Calculated properties

According to r2SCAN+rVV10, the tetragonal Zn2PI (102) surface in I-42d, no. 122 has a surface energy of 0.6 J/m².

According to r2SCAN+rVV10, trigonal InGa5Hf9N9S3Cl3 in P-3, no. 147 has an energy of formation of -1.6 eV per atom.

At the r2SCAN+rVV10 level, tetragonal SiS2 shows a shear modulus of 23 GPa and a Young's modulus of 56 GPa.

Measurements on ZnSnO3 (R3c) find a band gap of 3.4 eV. According to derived from HSE06 and from r2SCAN's bands fitted to HSE06's (with spin-orbit coupling), LiNbO3-type ZnSnO3 (temperature: 300, bands: hse06, carriers: electrons, doping: 19) has a calculated band gap with spin-orbit coupling of 3.14 eV.

At the DFT (r2SCAN) level, cubic Ba3AgBi4O12 in Im-3m, no. 229 shows an energy of formation of -1.6 eV per atom.

At the r2SCAN+rVV10 level, the (010) surface of (C2H6)(CH4)(HCl)2(PClF2) in P1 (remark: perhaps lowered by a distortion) shows a surface energy of 0.1 J/m².

At the r2SCAN+U level, Ba4Ni3O9 in P321 shows a calculated band gap of 1.7 eV.

At the DFT (r2SCAN) level, rhombohedral WSi12As6 in R-3, no. 148 shows a net moment of 0.0 μB per atom.

At the DFT (r2SCAN) level, PdAg3H in P4/mmm shows a root-mean-square Fermi velocity of 11.16 10⁵ m/s, a plasma frequency along a of 7.08 eV, a plasma frequency along b of 7.08 eV and a plasma frequency along c of 6.73 eV.

According to G0W0@r2SCAN, ScTiH3 in P4/nmm (start: r²SCAN) has a lifetime of electrons at 2 eV by G0W0 of 3.7 fs, an inelastic mean free path of electrons at 2 eV by G0W0 of 0.9 nm, a lifetime of holes at 2 eV by G0W0 of 1.6 fs, an inelastic mean free path of holes at 2 eV by G0W0 of 0.6 nm and an inelastic mean free path of electrons at 5 eV by G0W0 of 0.3 nm.

At the DFT (r2SCAN) level, the monoclinic ThSn2O6 (10-1) surface in C2/m, no. 12 shows a surface energy of 1.0 J/m².

At the fully quasi-harmonic phonons in HSE06 (with r2SCAN's k-mesh correction) level, Ta3V3C in Fd-3m shows a mean linear thermal expansion at 300 K in the full quasi-harmonic approximation by HSE06 of 3.7 10⁻⁶/K.

At the evGW0 from r2SCAN level, tetragonal ZnGa2GeP4 in I-4, no. 82 shows a least direct gap by evGW0 of 2.05 eV.

According to DFT (r2SCAN), tetragonal Sr4TiTa3O12 in P4/mmm, no. 123 (wavelength: 633, thickness: 10) has a contrast of the reflectance between polarisations at 633 nm of 15 points, a mean absorption of a small sphere in water from 400 to 700 nm of 5.5 μm² per μm³, a mean absorption of a small sphere in water from 700 to 1350 nm of 51.6 μm² per μm³ and a mean ε2 of the transitions between bands from 800 to 2500 nm of 8.1.

According to r2SCAN+rVV10, (OF2)(PF5)(F2) in P1 has a density of 2.31 g/cm³ and a cohesive energy of 2.86 eV/atom.

According to DFT (r2SCAN), cubic Mg31ZnO32 in Pm-3m, no. 221 has an energy of formation of -2.9 eV per atom.

According to r2SCAN+rVV10, orthorhombic ZnAlAsSe in Pmm2, no. 25 has a bulk modulus of 70 GPa.

At the r2SCAN+rVV10 level, the (110) surface of SiPF7 in P1 shows a surface energy of 0.1 J/m².

According to r2SCAN+rVV10, the rhombohedral Bi3PTe2Br2 (0001) surface in R3m, no. 160 has a surface energy of 0.2 J/m².

According to r2SCAN+rVV10, monoclinic TlB4N4 in P2/m, no. 10 has a least plasma energy over polarisations of 0.90 eV, a ratio of the second-greatest to the greatest of the three principal plasma energies of 0.99, a share of sunlight that a flat surface absorbs of 50 %, a transmittance of daylight through a film 10 nm thick of 95 %, a plasmonic quality −ε1/ε2 at 1550 nm of 6.55 and a reflectance at 1550 nm of 65 %.

According to DFT (r2SCAN), BaNd2MnSeS4 in Pnma (remark: 4f moments left out) has a net moment of 0.0 μB per atom.

According to r2SCAN+rVV10, monoclinic Cu2CdSnTe3S in Cm, no. 8 has a volume of 27 Å³ per atom.

According to DFT (r2SCAN), cubic AgHg3 in Pm-3m, no. 221 has a volume of 22 Å³ per atom.

According to r2SCAN with the coupling to phonons, tetragonal YZr2N3 in I4/mmm, no. 139 has a Sommerfeld coefficient γ in r2SCAN, with any correction for spin-orbit coupling of 6.01 mJ/(mol K²).